- Nb6LiCl19 [No. 51]: r²SCAN+rVV10 hole eff. mass (a direction) 3.0 m_0, hole effective mass along [001] 5.2 m_0, effective mass of holes in the b direction 17 m_0
- Al2InCa8 [No. 71]: DFT (r2SCAN) nearest-neighbour bond length d(Ca–Al) 3.29 Å, nearest-neighbour bond length d(Ca–In) 3.34 Å, dNN(Ca–Ca) 3.43 Å